[r2SCAN] TlNbO4 in #30: m_h* (harmonic average over directions) = 1.853 m_0
[rVV10] RbTaOI3Br in #1: m_h* (harmonic average over directions) = 0.746 m_0, G_VRH = 12.94 GPa, polycrystalline Young's modulus (Hill) = 32.07 GPa, ω_max(Γ) of the simulation cell = 445.5 cm^-1, ΔH_mix relative to RbTaOBr4 (C2) and RbTaOI4 (C2) = -0.017 meV/atom, Poisson's ratio from the Hill-averaged bulk and shear moduli = 0.240
[r2SCAN] Sn3Se3S2Te in #1: m_h* (harmonic average over directions) = 0.745 m_0
[PBEsol] Ti2SnO6 in #162: m_h* (harmonic average over directions) = 1.304 m_0, G_VRH = 111.5 GPa, polycrystalline Young's modulus (Hill) = 284.2 GPa, elastic stiffness constant C11 = 383.3 GPa, elastic stiffness constant C12 = 150.4 GPa, elastic stiffness constant C13 = 144.0 GPa
[r2SCAN] RbKCd2P2 in #164: m_h* (harmonic average over directions) = 0.135 m_0
[LMBJ] LiTaIrGa in F-43m: m_h* (harmonic average over directions) = 0.320 m_0
[TASK] ordered AlP0.8As0.2 in #160: m_h* (harmonic average over directions) = 0.424 m_0
[r²SCAN+D3(BJ)] Sc6ZnGeN8 in #111 (remark: doubtful): m_h* (harmonic average over directions) = 4.465 m_0
[r2SCAN] BVO4 in #141: m_h* (harmonic average over directions) = 1.878 m_0, G_VRH = 181.1 GPa, polycrystalline Young's modulus (Hill) = 447.4 GPa, elastic stiffness constant C11 = 534.7 GPa, elastic stiffness constant C12 = 59.99 GPa
[r2SCAN] K4SnGeSe2Te2 in Pm: m_h* (harmonic average over directions) = 0.445 m_0
[OFR2] ordered Sc0.8In0.2N in #71: m_h* (harmonic average over directions) = 0.472 m_0
[LDA] Ga2Al4P3Sb3 in #115: m_h* (harmonic average over directions) = 0.191 m_0